{"formula": "Ti6ZnBi", "sg": "P-6m2", "case": "neutral Ti vacancy (site 1 of 2), 24-atom cell", "xc": "r2SCAN meta-GGA", "mean radial shift ⟨Δr⟩ of the defect's first neighbours (negative if inward) [angstrom]": -0.005, "maximum displacement of a host atom from its unrelaxed position [angstrom]": 0.147}
{"formula": "BaCdO2", "sg": "Pnma, orthorhombic", "case": "(0 0 1)-oriented surface, 6.0-Å-thick slab", "xc": "HSE03", "theoretical bandgap [eV]": 2.81}
{"formula": "Cs4Na4Tl4BiSb3", "sg": "R3m", "xc": "HSE06 hybrid DFT", "theoretical bandgap [eV]": 0.72}
{"formula": "CuTeSe", "sg": "P2_13, cubic", "xc": "DFT-LDA", "remark": "doubtful: it includes the strain energy of another functional's geometry", "ΔHf [eV per atom]": -0.03}